First-principles data

| Formula | Symmetry | Method | Remark | Result |
|---|---|---|---|---|
| RhPt3Al4 | R3 | r2SCAN | metallic, and in good metals electrons carry most of the heat | B/G ratio 2.83; longitudinal wave velocity 5.07 km s⁻¹; speed of sound (transverse waves) 2.48 km s⁻¹; average sound velocity 2.79 km s⁻¹; Debye temperature 342 K; minimal lattice thermal conductivity (k<sub>min</sub>) 0.95 W/m-K |
| Mg<sub>9</sub>O<sub>24</sub>V<sub>10</sub> | #2 | r²SCAN+U | - | mean atoms-in-molecules (AIM) charge on Mg 1.74 e; mean atoms-in-molecules (AIM) charge on V 1.93 e; mean atoms-in-molecules (AIM) charge on O -1.46 e |
| Rb2PtAs2 | Cmcm | r²SCAN+rVV10 | - | compression modulus 24 GPa |
| Y4ZnC2S | P-6m2 | r2SCAN | - | EFG V<sub>zz</sub> (S) 1.88 ×10²¹ V/m²; S quadrupolar asymmetry parameter η<sub>Q</sub> 0.00; unsigned quadrupole coupling constant (QCC) of S 3.16 MHz; highest nuclear quadrupole resonance frequency of sulfur 1.58 MHz |
| alpha-SeTi<sub>2</sub> | - | r2SCAN | metallic, and in good metals electrons carry most of the heat | B/G ratio 1.75; longitudinal wave velocity 6.28 km s⁻¹; speed of sound (transverse waves) 3.58 km s⁻¹; average sound velocity 3.97 km s⁻¹; Debye temperature 467 K; minimal lattice thermal conductivity (k<sub>min</sub>) 1.2 W/m-K |
| TiZr<sub>2</sub> | #63 | r2SCAN | - | product of resistivity and electron mean free path along the least favourable axis 30.1 ×10⁻¹⁶ Ω m² |
| Ga<sub>2</sub>HfSc | #38 | r2SCAN | - | ratio of absorption cross-section to particle volume for a small sphere suspended in water at wavelengths of 400 to 700 nm 18 μm²/μm³; ratio of absorption cross-section to particle volume for a small sphere suspended in water at wavelengths of 700 to 1350 nm 7.3 μm²/μm³ |
| AsS<sub>3</sub>Sr | #1 | r²SCAN+rVV10 | - | B/G ratio 3.62; longitudinal wave velocity 3.37 km s⁻¹; speed of sound (transverse waves) 1.52 km s⁻¹; average sound velocity 1.71 km s⁻¹; Debye temperature 169 K; minimal lattice thermal conductivity (k<sub>min</sub>) 0.39 W/m-K |
| CN<sub>4</sub>Sr<sub>4</sub> | #62 | r2SCAN | - | m<sub>h</sub>* along a 2.2 m0; m<sub>h</sub>* (∥ b) 12 m0; hole effective mass along the c axis 39 m0 |
| AgNi<sub>4</sub>Ta | #216 | r2SCAN | - | ⟨V<sub>Bader</sub>⟩(Ta) 13.6 Å^3; ⟨V<sub>Bader</sub>⟩(Ni) 11.3 Å^3; ⟨V<sub>Bader</sub>⟩(Ag) 15.3 Å^3 |
| Co<sub>4</sub>LaSn<sub>6</sub> | #121 | r2SCAN | - | EFG V<sub>zz</sub> (La) 12.9 ×10²¹ V/m²; La quadrupolar asymmetry parameter η<sub>Q</sub> 0.00; unsigned quadrupole coupling constant (QCC) of La 64.5 MHz; highest nuclear quadrupole resonance frequency of lanthanum 13.8 MHz; EFG V<sub>zz</sub> (Co) -1.31 ×10²¹ V/m²; Co quadrupolar asymmetry parameter η<sub>Q</sub> 0.71 |
| Ir<sub>5</sub>NiSc<sub>6</sub> | #65 | r2SCAN | - | orbital-resolved DOS at E<sub>F</sub> for Sc 3d (eV⁻¹ per Sc atom) 0.20; orbital-resolved DOS at E<sub>F</sub> for Ni 3d (eV⁻¹ per Ni atom) 0.60; orbital-resolved DOS at E<sub>F</sub> for Ir 5d (eV⁻¹ per Ir atom) 0.20 |